formula; symmetry; functional; result
Ca-Mg-Zn compound Ca3MgZn3; P21/m, #11; r2SCAN; "average partial charge on calcium by Bader partitioning 1.21 e; average partial charge on magnesium by Bader partitioning 1.20 e; average partial charge on zinc by Bader partitioning -1.61 e"
Co-Pt compound Co5Pt7; Cm, #8; r2SCAN; "minimum Co–Co interatomic distance 2.51 angstrom; minimum cobalt–platinum bond distance d_min 2.54 angstrom; minimum Pt–Pt interatomic distance 2.65 angstrom"
strontium arsenide (Sr2As); I4/mmm, #139; r2SCAN+rVV10; "modulus of rigidity (G) 25.8 GPa; modulus of elasticity 62.0 GPa; Poisson coefficient 0.20; ρ_calc 4.29 g/cm3; K 34.0 GPa; Ranganathan–Ostoja-Starzewski anisotropy index 0.28"
hafnium zirconium arsenide (Hf3Zr2As2); C2/m, #12; r2SCAN; "400–700 nm absorption cross section per volume of a sphere in water in the small-particle limit 15 μm²/μm³; 700–1350 nm absorption cross section per volume of a sphere in water in the small-particle limit 5.0 μm²/μm³"
CaFeO14P4V; P1, #1; r2SCAN+U; formation energy -2.51 eV/atom
dysprosium iron boride (DyFeB4); Pbam, #55; r2SCAN; net non-4f magnetic moment 0.00 μB per formula unit
FeRh2Pd; R-3m; r2SCAN; "width of the hyperbolic region 0.00 eV; average interband contribution to Im(ε) in the 800–2500 nm range 65"
yttrium iron aluminum carbide (Y2Fe2Al2C); C2/m, #12; r2SCAN; magnetic moment per atom 0.00 μB/atom
calcium manganese protactinium oxide (Ca2MnPaO6); P21/c, #14; r2SCAN+U; site-averaged Mn spin moment (incl. induced contributions) 4 μ_B
cesium manganese tin bromide (CsMn2SnBr8); P-3, #147; r2SCAN+U+rVV10; atomic volume 32.5 A^3/atom
lead uranium selenide (Pb2USe4); Pbam, #55; r2SCAN+rVV10; "formation energy relative to the convex hull 28 meV per atom; cohesion energy 4.30 eV/atom; ρ_calc 7.64 g/cm3; SOC-corrected formation energy -0.948 eV/atom"
calcium tin sulfide (Ca2Sn2S5); Cmc21, #36; r2SCAN+rVV10; "ratio of bulk to shear moduli (K/G) 1.96; P-wave velocity VP 3.49 km/s; shear wave velocity 1.93 km/s; Debye sound velocity vD 2.15 km/s; Debye temperature 218 K; minimum phonon thermal conductivity 0.48 W/m·K"
Ca-Ir-In-Ga compound CaIrIn2Ga2; Pmma, #51; r2SCAN; "average partial charge on calcium by Bader partitioning 1.37 e; average partial charge on iridium by Bader partitioning -1.51 e; average partial charge on indium by Bader partitioning -0.05 e; average partial charge on gallium by Bader partitioning 0.11 e"
thallium chromium ruthenium oxide (TlCrRuO6); P312, #149; r2SCAN; "site-averaged Cr spin moment (incl. induced contributions) 1.83 μ_B; site-averaged Ru spin moment (incl. induced contributions) 2.64 μ_B"
AgNO3; R3m; r2SCAN shifted to the HSE06 gap; "direct absorption onset at α = 1 μm⁻¹ 4.17 eV; calculated E_onset − Eg 0.68 eV; direct absorption onset at α = 10 μm⁻¹ 4.58 eV; α_dir(589 nm) 0.00 per μm; limiting efficiency of a 0.5-micrometre-thick solar cell based on the direct absorption spectrum 0.0 %"
Sr2Mg4AlSn3; P-4m2; r2SCAN; "interband ε2 at 0.5 eV 11; interband ε2 at 0.75 eV 8.5; interband ε2 at 1 eV 6.7; interband ε2 at 1.25 eV 14; interband ε2 at 1.5 eV 13; interband ε2 at 2 eV 15"